r²SCAN gives PdPtGe in P4/nmm a volume of 15.9 Å³/atom.
PET-OMat-S (machine-learned potential) predicts that As substituting for Bi in CsKPb2Bi2 in Cm (1/12 substitution) has a substitution energy of 0.22 eV.
GGA-PBEsol gives As substituting for S (site 4 of 4) in Hf2SnS4Se2 in P3m1 (1 in 16) (remark: doubtful: the moment doesn't fit the electron count, so bands are partly filled on this k-mesh) a net spin moment of the cell of 0.750 μB and a largest spin moment on one atom of 0.297 μB.
PET-OMat-S (machine-learned potential) predicts that a neutral missing Se atom in W2SSeTe2 in P3m1 (24-atom simulation cell, with respect to the elemental phases) (remark: doubtful: it includes the strain energy of another functional's geometry) has a formation energy of 3.20 eV.